Calculated properties

When Cr on Ga's site in zinc-blende GaP (F-43m) (charge 0, spin 3/2, about C3v symmetry, nucleus: P with 4 Ga at 2.36 to 2.37 Å, 5.93 Å from the atom with the most spin, mean of 6 alike) is calculated with HSE06 hybrid DFT (remark: the isotropic part lacks core polarization), the isotropic ³¹P hyperfine coupling constant is -2.74 MHz and the anisotropic part of the ³¹P hyperfine tensor, (A∥ − a_iso)/2 is -1.51 MHz.